Computed values

Li2PbPBi [P4mm] | DFT (PBEsol) | volume 23.8 Å^3/atom